WAl (Cmmm) by r²SCAN -> polycrystalline shear wave velocity 2.795 km/s, θD from elastic constants 376.0 K
monoclinic Ge2SiN4 (Cc, No. 9) by PBEsol -> polycrystalline shear wave velocity 4.721 km/s, θD from elastic constants 710.1 K
orthorhombic YAlN2 (Ima2, No. 46) by PET-OMAD-S (machine-learned potential) -> polycrystalline shear wave velocity 2.718 km/s, θD from elastic constants 379.6 K
orthorhombic In3Pb (Cmmm, No. 65) by r²SCAN -> polycrystalline shear wave velocity 0.777 km/s, θD from elastic constants 87.08 K
monoclinic K2LaScTe4 (C2/m, No. 12) by PBEsol -> polycrystalline shear wave velocity 1.933 km/s, θD from elastic constants 196.3 K
Al4SbAs3 (P3m1) by LDA -> polycrystalline shear wave velocity 3.103 km/s, θD from elastic constants 357.3 K
alpha-Mg by PBEsol -> polycrystalline shear wave velocity 3.357 km/s, θD from elastic constants 394.2 K [experiment: transverse speed of sound 3 km/s, Debye temperature 400 K (calorimetric, low-temperature limit)]
wurtzite GaP (P63mc, No. 186) by PBE -> polycrystalline shear wave velocity 3.551 km/s, θD from elastic constants 425.3 K [experiment: GaP (F-43m): transverse speed of sound 3.75 km/s; GaP (cubic, F-43m): Debye temperature 445 K (300 K)]
CuAl3 (Pm-3m) by PBEsol -> polycrystalline shear wave velocity 3.376 km/s, θD from elastic constants 460.0 K
orthorhombic LuTaO4 (Immm, No. 71) by MACE-MPA-0+D3(BJ) (machine-learned potential) -> polycrystalline shear wave velocity 3.016 km/s, θD from elastic constants 429.5 K
orthorhombic ScInN2 (Imma, No. 74) by PBEsol -> polycrystalline shear wave velocity 4.197 km/s, θD from elastic constants 608.1 K
orthorhombic WMoN2 (Pmm2, No. 25) by PBE -> polycrystalline shear wave velocity 3.287 km/s, θD from elastic constants 504.5 K
hexagonal AlN (P63/mmc, No. 194), started as NiAs type by r²SCAN -> polycrystalline shear wave velocity 6.952 km/s, θD from elastic constants 1122 K [experiment: AlN (P63mc): transverse speed of sound 6360 m/s, Debye temperature 1150 K (298 K)]
MgCd2ZnS4 (Pm) by r2SCAN+D4 -> polycrystalline shear wave velocity 2.257 km/s, θD from elastic constants 266.2 K
tetragonal Al3P2As (I-4m2, No. 119) by PBEsol -> polycrystalline shear wave velocity 3.920 km/s, θD from elastic constants 469.1 K
monoclinic Li2In2SeS3 (C2, No. 5) by PBEsol -> polycrystalline shear wave velocity 2.034 km/s, θD from elastic constants 237.8 K
CuPt-ordered GaAlAs2 by vdW-DF-C09 -> polycrystalline shear wave velocity 3.015 km/s, θD from elastic constants 349.4 K
hexagonal WO3 (P6/mmm, No. 191) by PBE -> polycrystalline shear wave velocity 4.243 km/s, θD from elastic constants 562.9 K [experiment: WO3 (phase not stated): Debye temperature 380 K (1 to 55 K, calorimetric, heat capacity)]
orthorhombic In2AlSb3 (C2221, No. 20) by r²SCAN -> polycrystalline shear wave velocity 2.220 km/s, θD from elastic constants 229.1 K
orthorhombic TiTaGe2 (Pmm2, No. 25) by PBEsol -> polycrystalline shear wave velocity 2.660 km/s, θD from elastic constants 351.0 K
monoclinic YSc2InN4 (P2/m, No. 10) by PBEsol -> polycrystalline shear wave velocity 4.611 km/s, θD from elastic constants 658.3 K
Al3PAs2 (I-4m2) by RPBE -> polycrystalline shear wave velocity 3.658 km/s, θD from elastic constants 424.5 K
Fe (I4/mmm) by PBE -> polycrystalline shear wave velocity 3.716 km/s, θD from elastic constants 555.9 K [experiment: Fe (Im-3m): transverse speed of sound 3224 m/s (293 K, soft iron), Debye temperature 460 K (298 K, calorimetric, from heat capacity)]
orthorhombic In3AlP2Sb2 (Amm2, No. 38) by r²SCAN -> polycrystalline shear wave velocity 2.466 km/s, θD from elastic constants 267.1 K
wurtzite BP by PBE -> polycrystalline shear wave velocity 7.417 km/s, θD from elastic constants 1064 K [experiment: BP (sphalerite, F-43m): Debye temperature 980 K (approximate, low-temperature form)]
β-Sn3N4 (P63/m, No. 176) by MACE-MPA-0 (machine-learned potential) -> polycrystalline shear wave velocity 2.527 km/s, θD from elastic constants 329.4 K
monoclinic HgP4 (P21/c, No. 14) by PBEsol -> polycrystalline shear wave velocity 2.006 km/s, θD from elastic constants 242.8 K
cubic Co (Fm-3m, No. 225) by LDA -> polycrystalline shear wave velocity 3.617 km/s, θD from elastic constants 557.0 K [experiment: Debye temperature 410 K (cubic); Co (hcp, P63/mmc): transverse speed of sound 3037 m/s (polycrystal)]
trigonal SnSiC2 (P3m1, No. 156) by PBEsol -> polycrystalline shear wave velocity 4.643 km/s, θD from elastic constants 649.9 K
cubic InN (F-43m, No. 216) by LDA -> polycrystalline shear wave velocity 2.678 km/s, θD from elastic constants 360.1 K [experiment: InN (P63mc): Debye temperature 660 K (calorimetric, fit over narrow temperature range, heat capacity Debye fit)]
monoclinic Mg2CdZnO4 (Pm, No. 6) by AM05 -> polycrystalline shear wave velocity 2.730 km/s, θD from elastic constants 389.8 K
orthorhombic NbW (Cmmm, No. 65) by PBE -> polycrystalline shear wave velocity 2.399 km/s, θD from elastic constants 312.6 K